crystal  space group  case  method  remark  substitutional energy [eV]
Cs₃F₃O₃Te  R3  S_F, 1 in 9  SevenNet-0+D3(BJ) (machine-learned potential)  -  4.31
Cu2HgSiS4  Pmn21  V substituting for Si, 1 in 4  r²SCAN+D3(BJ)  doubtful: it includes the strain energy of another functional's geometry  -0.32
Ga₄MgV₂  I4/mmm  Mo_V, 1 in 8  PBEsol  doubtful: the cells may be in different spin or electronic states, so their differences needn't come from the stated change  0.16
Au₂Mg₃Sc₂Zn  P-4m2  Ni_Zn, 1 in 4  MS-B86bl  doubtful: it includes the strain energy of another functional's geometry  0.28
YGe  Pnma  In substituting for Ge, 1 in 16  PBEsol  -  1.03
kesterite Cu2ZnSnSe4  I-4  Y substituting for Sn, 1 in 4  SOGGA  -  -2.26
rhombohedral Ba₂BiO₆Ta  -  Nb_Ba, 1 in 6  r²SCAN  -  3.78
Ag₃Al₂Sr  P6/mmm  Mg_Ag, 1 in 18  PET-OMAD-S (machine-learned potential)  -  0.25